According to LAK on r2SCAN geometries, a Zn atom (bonded to 4 O; 3.98 Å from the defect) at an O vacancy (charge 0; the missing O was bonded to 1 In, 1 Ga and 1 Zn; nearest metals In at 1.6 Å, Ga at 1.7 Å, Zn at 1.8 Å, In at 3.7 Å and Zn at 4.0 Å) in InGaZnO4 (amorphous, low density, 4.75 g/cm³) (remark: such values missed their lab check; a learned potential made the glass) has a ⁶⁷Zn NQCC (C_Q) of 15.7 MHz.